Computed values

At the r²SCAN with semicore states level, a Zn atom (bonded to 4 O at 1.92 to 2.10 Å) in amorphous indium-zinc oxide (1:1 In:Zn) (defect-free quenched configuration #1) (remark: such values missed their lab check; a learned potential made the glass) shows a ⁶⁷Zn C_Q of -20.5 MHz.
According to HSE06 on r²SCAN geometries, a Zn atom (bonded to 4 O; to 5 O without the defect; 2.92 Å from the defect) at interstitial H (charge -1; as a hydroxyl; nearest metals Ga at 2.6 Å, In at 2.7 Å, In at 2.8 Å, In at 2.9 Å and Zn at 2.9 Å) in amorphous indium gallium zinc oxide with an atomic ratio of In:Ga:Zn = 1:4:1 (remark: such values missed their lab check; a learned potential made the glass; metals trap two of the electrons, and in HSE06 such forms are almost never as stable as charge +1; includes a lasting rearrangement of the glass) has a ⁶⁷Zn C_Q of 21.4 MHz.
According to LAK on r²SCAN geometries, a Zn atom (bonded to 3 O and 1 H; to 4 O without the defect; 1.84 Å from the defect) at an O vacancy holding two H (charge 0; as two H on metals; the missing O was bonded to 2 In and 2 Zn; nearest metals Zn at 2.1 Å, Zn at 2.2 Å, In at 2.2 Å, In at 2.5 Å and Zn at 3.5 Å) in amorphous In-Ga-Zn oxide (In:Ga:Zn = 1:1:2) (remark: such values missed their lab check; a learned potential made the glass) has a ⁶⁷Zn C_Q of 35.4 MHz.
According to HSE06 on r²SCAN geometries, a Zn atom (bonded to 4 O; 3.42 Å from the defect) at interstitial H (charge -1; as H on metal; nearest metals Zn at 1.6 Å, In at 2.1 Å, Zn at 2.6 Å, Zn at 3.2 Å and Zn at 3.2 Å) in amorphous indium-zinc oxide (1:5 In:Zn) (remark: such values missed their lab check; a learned potential made the glass; usually not the lowest form at this charge) has a ⁶⁷Zn C_Q of 17.5 MHz.